Simulation summary

a Si dangling bond (backed by two Si and one Ge) with added F near the interface of SiO2 on Si0.75Ge0.25(110) strained to Si, 0.9 Å into the Si0.75Ge0.25 from interface 2
functional: HSE06 hybrid DFT
remark: one site in one model; the site was built around H, so may be tight; a lower structure may be missing; not checked against measurements
ΔE(passivation) with F2 molecules as the source or sink of atoms, for εF at midgap in Si0.75Ge0.25 (negative values exothermic): -4.52 eV
passivation reaction energy (negative if exothermic) from HF, releasing 1/2 H2 (Fermi level at mid-gap of Si0.75Ge0.25): -1.62 eV

perovskite-structured LaAlO3, coherently strained (111) film, biaxial ε∥ = +2%, R-3c symmetry
functional: DFT (PBEsol)
remark: not checked against measurements
wavenumber of the lowest-lying optic mode at the Brillouin-zone centre (20-atom cell, no LO–TO splitting): 68 1/cm
frequency of the highest zone-center optical mode (20 atoms per cell, no LO/TO splitting): 717 1/cm

elementary step CH3OH* + F* → CH3O* + HF* on Mo(111)
functional: harmonic transition-state theory on optB88-vdW//rev-vdW-DF2
remark: the same calculation in rev-vdW-DF2 missed its lab check on barriers
log10 kb (s⁻¹ per site, unit coverages) at 300 °C: 12.3

gaseous S2, name: disulfur
functional: ωB97M-V//ωB97X-D3(BJ)
remark: not checked against measurements
vertical ionization energy: 9.43 eV
vertical electron affinity (VEA): 1.48 eV
VDE of the anion: 1.82 eV

benzaldehyde adsorbed on TiN(111), with a full layer of O in the places of the next N, undissociated, 1.08 molecules/nm²
functional: rev-vdW-DF2
remark: not checked against measurements; an idealized termination; a bond of the surface opens
E_slab+ads − E_slab − E_ads,free: -0.90 eV

β-Si3N4 [P63/m], Nb on Si's site, charge +1, no free-carrier scattering, averaged over directions
functional: PBEsol (partly with r²SCAN force constants) + T-matrix and Boltzmann transport
remark: the same calculation in r2SCAN missed its lab check on dopants that give free carriers; the defect's scattering is probably a little low; may not be converged in the phonon mesh; this method makes the pure crystal's conductivity far too high
lattice thermal conductivity at 300 K for a defect concentration of 1 × 10¹⁷ cm⁻³: 162 W/(m K)
kL (300 K, defect conc. 1e18 cm⁻³): 157 W/(m K)
lattice thermal conductivity (LTC) with 1 × 10^19 defects/cm^3 at T = 300 K: 128 W/(m K)
κL at 300 K with 1 × 10²⁰ defects/cm³: 64.1 W/(m K)

4H-SiC, Ga substitutional on C, 4H polytype, C(h) site, q = -1, no phonon-carrier scattering, directionally averaged
functional: HSE06 (partly with r²SCAN force constants) + T-matrix and Boltzmann transport
remark: the same calculation in r2SCAN missed its lab check on dopants that give free carriers; the defect's scattering is probably a little low
threshold defect concentration (10% decrease in lattice thermal conductivity κ_lat, 300 K): 1.7e+18 cm^-3
threshold defect concentration (50% decrease in lattice thermal conductivity κ_lat, 300 K): 4.5e+19 cm^-3

NH3 binding to [Ru(NH3)2(H2O)4]³⁺ in water (giving [Ru(NH3)3(H2O)3]³⁺ + H2O)
functional: r²SCAN-D4/SMD//B3LYP-D4 with no outer waters
remark: the same calculation in ωB97M-V/SMD missed its lab check; the method's mean absolute error on like measurements is 8.8 log units
binding constant expressed as log10 K at 25 °C: 10.1